Computed values

With DD-PBE0 on HSE06 geometries, we obtain for a Be<sub>B</sub> center in h-boron nitride (#194) (at the measured lattice, charge 0, spin 1/2, about C2v symmetry, nucleus: B with 3 N at 1.41 to 1.47 Å, 3.95 Å from the atom with the most spin, mean of 2 alike) an isotropic ¹¹B hyperfine coupling constant of -4.10 MHz, a b(¹¹B) (A∥ = a + 2b) of -0.75 MHz, a ¹¹B nuclear quadrupole coupling eQV_zz/h of 3.72 MHz and an integrated spin magnetization in the atom's Voronoi volume of -0.006 electrons.
Calculations on B on Mg's site next to a vacancy of O in MgO (Fm-3m) (charge +2, spin 1/2, about Cs symmetry, nucleus: B with 3 O at 1.40 Å and 3 Mg at 2.44 to 2.45 Å, part of the defect, 4.87 Å from the atom with the most spin) with DD-PBE0 on HSE06 geometries yield an isotropic ¹¹B hyperfine coupling constant of -1.67 MHz, a b(¹¹B) (A∥ = a + 2b) of 0.70 MHz, a ¹¹B nuclear quadrupole coupling eQV_zz/h of 3.59 MHz and an integrated spin magnetization in the atom's Voronoi volume of 0.020 electrons.
Calculations on B on Si's site next to F on O's site in HfSiO4 (I41/amd) (charge -1, spin 1/2, about Cs symmetry, nucleus: B with 3 O at 1.44 to 1.46 Å, part of the defect and with the most spin) with HSE06 (remark: this charge is never the stable one; in a test radical the isotropic part was over 25% off the all-electron value) yield an isotropic ¹¹B hyperfine coupling constant of 180 MHz and a b(¹¹B) (A∥ = a + 2b) of 27.3 MHz.
Calculations on the B<sub>C</sub>–C<sub>i</sub> center in cubic diamond (carbon) (charge 0, spin 1/2, about Cs symmetry, nucleus: B with 5 C at 1.54 to 1.89 Å, part of the defect, 1.54 Å from the atom with the most spin) with r2SCAN on HSE06 geometries (remark: in a test radical the isotropic part was over 25% off the all-electron value) yield an isotropic ¹¹B hyperfine coupling constant of -19.9 MHz and a b(¹¹B) (A∥ = a + 2b) of 1.97 MHz.
Calculations on B on C's site next to B on Si's site in 3C-SiC (F-43m) (3C polytype, charge -1, spin 1/2, about C3v symmetry, nucleus: B with 3 C at 1.70 Å, part of the defect, 2.06 Å from the atom with the most spin) with HSE06 (remark: in a test radical the isotropic part was over 25% off the all-electron value) yield an isotropic ¹¹B hyperfine coupling constant of 11.3 MHz and a b(¹¹B) (A∥ = a + 2b) of 17.6 MHz.